{"compound": "amorphous InGaZnO4 (cooled at 270 K/ps)", "system": "O atom (bonded to 2 In, 1 Ga and 1 Zn; 3.61 Å from the defect) at interstitial H (charge -1; as a hydroxyl; nearest metals Ga at 2.4 Å, In at 2.5 Å, Zn at 2.6 Å, In at 2.7 Å and Zn at 2.7 Å)", "method": "DFT-r2SCAN", "remark": "such values missed their lab check; a learned potential made the glass; it may ionize in a larger cell; metals trap two of the electrons, and in HSE06 such forms are almost never as stable as charge +1; includes a lasting rearrangement of the glass", "quadrupole coupling C_Q of ¹⁷O [MHz]": -1.32, "field-gradient asymmetry η": 0.69}